DFT results

B3LYP-D4/C-PCM run on second intermediate in the aqueous cleavage of the Ge-O bond of Ge(GeH3)3-OH (a cluster model of germanium) by HF2⁻, 3 further explicit waters, etchant at 1 mol/L, associative path; at this point: adduct finished: Ge–O_LG distance (LG: leaving group) = 2.522 Å, internuclear separation R(Ge–F) of the new bond = 1.902 Å
B3LYP-D4/C-PCM run on first intermediate in the cleavage of the Ge–O bond of the GeO2 cluster model Ge(OGeH3)2(OH)-OGeH3 by H3PO4 in aqueous solution, 3 further explicit waters, etchant at 1 mol/L, associative path; at this point: adduct finished: Ge–O_LG distance (LG: leaving group) = 1.818 Å
B3LYP-D4/C-PCM run on intermediate in the aqueous cleavage of the Ge-O bond of GeH2(GeH3)-OH (a cluster model of germanium) by OH⁻, 3 further explicit waters, etchant at 1 mol/L, associative path; at this point: adduct finished: Ge–O_LG distance (LG: leaving group) = 2.052 Å
B3LYP-D4/C-PCM run on first transition state in the aqueous cleavage of the Ge-O bond of Ge(OH)3-OSiH3 (a cluster model of SiGe's oxide) by F⁻, 4 further explicit waters, etchant at 1 mol/L, associative path; at this point: Ge-F forms finished: Ge–O_LG distance (LG: leaving group) = 1.796 Å, magnitude of the unstable-mode frequency = 106 cm^-1, Ge···F distance for the bond being formed = 2.500 Å, forming bond–leaving group bond angle = 169 °
B3LYP-D4/C-PCM run on first intermediate along the pathway for F⁻-induced breaking of the Ge-O bond of Ge(OH)-OGeOH in water, with Ge(OH)-OGeOH as a GeO cluster model, 3 further explicit waters, etchant at 1 mol/L, associative path; at this point: adduct finished: Ge–O_LG distance (LG: leaving group) = 1.883 Å